DFT results

Mo<sub>2</sub>In<sub>2</sub>C (space group P6<sub>3</sub>/mmc, hexagonal) by PBEsol => density of states within about 0.2 eV of the Fermi level 0.504 states/eV per atom
CaTlO<sub>3</sub> (space group Pm-3m, cubic) by r2SCAN => density of states within about 0.2 eV of the Fermi level 0.182 states/eV per atom, shear modulus (Hill average) 45.52 GPa, Young's modulus (Hill average) 121.4 GPa, elastic constant C11 230.9 GPa, elastic constant C12 67.51 GPa, elastic constant C44 30.11 GPa
W<sub>4</sub>Mo<sub>3</sub> (space group I4/mmm, tetragonal) by TASK (remark: doubtful) => density of states within about 0.2 eV of the Fermi level 0.415 states/eV per atom
Mg<sub>6</sub>Rh<sub>2</sub>Pt (space group P-3m1, trigonal), (0001) plane strained biaxially by +2% by MS0 => density of states within about 0.2 eV of the Fermi level 0.268 states/eV per atom, energy relative to the unstrained cell 8.154 meV/atom, mean in-plane stress, positive in tension 3.922 GPa
ScCd2Zn (space group Fm-3m), on the lattice of ScAu2Zn by LDA => density of states within about 0.2 eV of the Fermi level 0.314 states/eV per atom, mean Fermi velocity 7.587 10⁵ m/s
bcc Mo, uniaxially strained by -1.2% along [001] by WC => density of states within about 0.2 eV of the Fermi level 0.628 states/eV per atom, mean Fermi velocity 7.892 10⁵ m/s
V4NbCN4 (space group R3m) by PBEsol => density of states within about 0.2 eV of the Fermi level 0.648 states/eV per atom
ReNiZn4Cd2 (space group P4/mmm) by LDA => density of states within about 0.2 eV of the Fermi level 0.418 states/eV per atom
SnCu<sub>2</sub>SbBi<sub>2</sub> (space group Cm, monoclinic) by BEEF-vdW => density of states within about 0.2 eV of the Fermi level 0.347 states/eV per atom
NiAgGa<sub>4</sub> (space group P4/mmm, tetragonal), uniaxially strained by -3% along [001], zero transverse strain by BEEF-vdW => density of states within about 0.2 eV of the Fermi level 0.389 states/eV per atom, uniaxial stress, positive in tension -2.568 GPa
GeSi<sub>7</sub>C<sub>2</sub> (space group Cm, monoclinic) by PBEsol => density of states within about 0.2 eV of the Fermi level 0.076 states/eV per atom
LaLi<sub>3</sub>Al<sub>2</sub> (space group P6/mmm, hexagonal), uniaxially strained by -0.5% along [11-20] by r2SCAN (remark: doubtful: the cells may differ in a second way, such as a distortion that only some of them made, so their differences needn't come from the stated change) => density of states within about 0.2 eV of the Fermi level 0.777 states/eV per atom
NbCo<sub>3</sub>Si<sub>4</sub> (space group R3, rhombohedral) by MS-PBEl => density of states within about 0.2 eV of the Fermi level 0.814 states/eV per atom
Hf<sub>2</sub>PdNi<sub>3</sub>Al<sub>2</sub> (space group P3m1, trigonal), uniaxially strained by -1.5% along [11-20] by vdW-DF2 => density of states within about 0.2 eV of the Fermi level 0.606 states/eV per atom
Hg<sub>2</sub>SnSiAs<sub>4</sub> (space group I-42m, tetragonal) by r2SCAN => density of states within about 0.2 eV of the Fermi level 0.087 states/eV per atom
MnAu<sub>2</sub>Sn (space group Fm-3m, cubic) by HSE06 => density of states within about 0.2 eV of the Fermi level 0.207 states/eV per atom, spin polarisation near the Fermi level -30.65 %, largest spin moment on one atom 4.377 μB
V<sub>3</sub>Co (space group P6<sub>3</sub>/mmc, hexagonal) by LDA => density of states within about 0.2 eV of the Fermi level 1.365 states/eV per atom
FeSi2 (space group Fm-3m), +3% shear strain between [110] and [001] by LDA => density of states within about 0.2 eV of the Fermi level 0.848 states/eV per atom, mean Fermi velocity 4.104 10⁵ m/s
CaCu2ZnO4 (space group Pmmm) by rev-vdW-DF2 => density of states within about 0.2 eV of the Fermi level 0.464 states/eV per atom
Ba<sub>4</sub>AgAu<sub>2</sub>Bi (space group R-3m, rhombohedral) by PBEsol => density of states within about 0.2 eV of the Fermi level 0.616 states/eV per atom
Ti8Rh (space group I4/mmm), at 12 GPa by PBEsol => density of states within about 0.2 eV of the Fermi level 1.543 states/eV per atom
Fe<sub>4</sub>PtPd<sub>2</sub>Ni<sub>3</sub> (space group P4mm, tetragonal) by PBEsol => density of states within about 0.2 eV of the Fermi level 0.845 states/eV per atom, spin polarisation near the Fermi level -46.74 %, shear modulus (Hill average) 92.25 GPa, Young's modulus (Hill average) 242.0 GPa, elastic constant C11 390.3 GPa, elastic constant C12 90.12 GPa
SiBiTe<sub>3</sub> (space group P2<sub>1</sub>/m, monoclinic) by r²SCAN+rVV10 (remark: doubtful) => density of states within about 0.2 eV of the Fermi level 0.317 states/eV per atom
PtMoS4 (space group C2/m) by r²SCAN+rVV10 => density of states within about 0.2 eV of the Fermi level 0.499 states/eV per atom